Simulation summary

hydroxylated (-111) face of monoclinic-phase HfO2 with singly coordinated OH at 2.3 nm⁻² and bridging OH at 2.3 nm⁻², band of the skeletal bend at Hf bonded to six O (mixed with the skeletal bend at Mo bonded to five C and O; skeletal bend at Hf bonded to seven O; one mode per cell) at the reacting site after the step Mo(CO)6 → Mo(CO)5* + CO, cell area 1.3 nm² by rev-vdW-DF2 (remark: not checked against measurements; the product may have lower forms; less sure, as it couples to atoms that were held) => IIR per cell (E ⊥ surface) 2.5 km/mol
hydroxylated α-cristobalite SiO2(101) (single silanols, 4.9 OH/nm²), band of the bend of OH bonded to Hf and Si (the lower in wavenumber of 2 such; one mode per cell) at the reacting site before the step Hf-O-H* + SiCl4 → Hf-O-SiCl3* + HCl (earlier: HfCl4 binds at O-H and loses Cl as HCl, then H2O replaces the grafted group's Cl with OH, releasing HCl (three times)), cell area 1.6 nm² by rev-vdW-DF2 (remark: not checked against measurements; less sure, as it couples to atoms that were held) => IIR per cell (E ⊥ surface) 27 km/mol
β-Si3N4(0001) with 6.0 NH2 and 6.0 NH per nm², band of the umbrella of CH3 bonded to O (3 modes per cell) at the reacting site after the step N-H* + Hf(OMe)4 → N-Hf(OMe)3* + MeOH, 1.5 nm² cell by r2SCAN+rVV10 (remark: not checked against measurements; the product may have lower forms) => IIR per cell (E ⊥ surface) 2.4 km/mol
α-Al2O3(0001) surface without adsorbates, band of the C-H stretch of CH3 bonded to N (the highest in wavenumber of 3 such; one mode per cell) at the reacting site after the step SiMe3(NMe2) → SiMe3* + NMe2*, cell area 1.4 nm² by rev-vdW-DF2 (remark: not checked against measurements; the product may have lower forms) => IIR per cell (E ⊥ surface) 5.9 km/mol
(0001)-oriented SiC (4H polytype) with one OH bonded to each uppermost silicon atom, band of the rock of CH3 bonded to Si (mixed with the antisymmetric Si-C stretch of CH3 bonded to Si; the 3rd highest in wavenumber of 3 such; 2 modes per cell) at the reacting site after the step O-H* + SiMe3(NMe2) → O-SiMe3* + HNMe2, cell area 1.0 nm² by r2SCAN+rVV10 (remark: not checked against measurements; an idealized termination; the product may have lower forms) => IIR per cell (E ⊥ surface) 0.1 km/mol
Si(100)-(2×1)-H phase with all dimers doubly occupied as H–Si–Si–H, band of the symmetric Si-O stretch of O bonded to C and Si (mixed with the Si-C stretch of CH2 bonded to C and Si; one mode per cell) at the reacting site after the step Si-H* + Si(nPr)(OMe)3 → Si-Si(nPr)(OMe)2* + MeOH, cell area 1.2 nm² by rev-vdW-DF2 (remark: not checked against measurements; the product may have lower forms) => IIR per cell (E ⊥ surface) 0.0 km/mol
H-passivated Si0.5Ge0.5(100)-2×1 surface with one H atom per dimer atom, band of the rock of CH3 bonded to N (the 3rd highest in wavenumber of 3 such; 6 modes per cell) at the reacting site after the step Si-H* + Hf(NMe2)4 → Si-Hf(NMe2)3* + HNMe2, cell area 1.2 nm² by rev-vdW-DF2 (remark: not checked against measurements; one random arrangement of the alloy; the product may have lower forms) => IIR per cell (E ⊥ surface) 1.8 km/mol
AlN(10-10), with one NH2 on each top Al and one H on each top N, band of the wag of CH2 bonded to C and N (2 modes per cell) at the reacting site after the step N-H* + Hf(NEtMe)4 → N-Hf(NEtMe)3* + HNEtMe, 0.9 nm² cell by rev-vdW-DF2 (remark: not checked against measurements; the product may have lower forms) => IIR per cell (E ⊥ surface) 0.1 km/mol
Ge(100)-(2×1) with 0.5 ML OH and 0.5 ML H (one of each on every dimer, OH all on one side of the row), band of the symmetric C-H stretch of CH3 bonded to Si (3 modes per cell) at the reacting site after the step O-H* + SiMe3(NMe2) → O-SiMe3* + HNMe2, cell area 1.3 nm² by DFT-PBEsol (remark: not checked against measurements; the product may have lower forms; rough, from few k-points) => infrared band strength per cell, summed over the two in-plane axes 13 km/mol
hydroxylated wurtzite ZnO(10-10) surface with 3.0 terminal OH, 3.0 bridging OH and 3.0 adsorbed H2O per nm², band of the wag of OH2 bonded to Zn (mixed with the rock of OH2 bonded to Zn; 4 modes per cell), cell area 1.3 nm² by DFT-PBEsol (remark: not checked against measurements; rough, from few k-points) => infrared band strength per cell, summed over the two in-plane axes 260 km/mol